crystal; space group; case; theory; remark; result; experiment
TlGaSSe; P3m1; -; r2SCAN+rVV10; doubtful: it includes the strain energy of another functional's geometry; ΔEf -0.44 eV per atom; -
MnNiZn₂Te₄; Pmm2; ε_biax = +2% in the (001) plane; TASK; -; net spin moment 0.86 μB per atom; -
Na3As; Fm-3m; -; DFT (PBEsol); -; calculated electronic band gap 0.22 eV; -
Fe₅W₃; Im-3m; keeping the Mo₅W₃ lattice; WC; -; net spin moment 1.29 μB per atom; -
Sr₂CaF₆; Immm; ε_biax = +2.4% in the (001) plane; PET-MAD-S 1.6 (machine-learned potential); -; "energy difference ΔE with respect to the unstrained lattice 6.598 meV per atom; mean in-plane stress (negative in compression) 2.810 GPa"; -
wurtzite AlN; P6₃mc; -; GW (G0W0@LDA); -; calculated electronic band gap 5.85 eV; band gap = 6.2 eV (wurtzite, 298 K)
EuSrVO₄; I4mm; uniaxially strained by +2% along [100]; LAK; -; maximum atom-resolved spin moment 6.230 μ_B; -
perovskite KMgF₃; -; -; HSE06@PBE; -; calculated electronic band gap 9.54 eV; -
ZrTi3O8; P2/m; -3% biaxial strain in the (100) plane; PET-OMAD-S (machine-learned potential); -; "energy difference ΔE with respect to the unstrained lattice 18.71 meV per atom; mean in-plane stress (negative in compression) -9.056 GPa"; -
W2MoO6; P3m1; -; HSE06@PBE; -; calculated Eg (direct) 1.976 eV; -
KScTi₂O₆; Amm2; -; DFT (PBEsol); doubtful: it includes the strain energy of another functional's geometry; ΔEf -2.98 eV per atom; -
HfNbN2; P-3m1; -; DFT (PBEsol); -; ΔEf -1.63 eV per atom; -
CrFeCo₆Si₈; R3; -; DFT (PBE); doubtful: it includes the strain energy of another functional's geometry; ΔEf -0.49 eV per atom; -
ordered NbAs₀.₇₅P₀.₂₅; C2; -; DFT (PBEsol); -; volume per atom 16.7 Å3/atom; -
In2AlAs2Sb; Imm2; -; DFT (PBE); doubtful: the gap is so narrow that the bands may be crossed or inverted; calculated Eg (direct) 0.027 eV; -
Lu₂ScZn₉; P-3m1; -; PET-OMAD-S (machine-learned potential); -; "Hill-averaged shear modulus GH 33.68 GPa; Hill-averaged Young's modulus 88.21 GPa; elastic constant C11 142.0 GPa; elastic constant C12 47.18 GPa; elastic constant C13 45.29 GPa; elastic constant C33 135.6 GPa"; -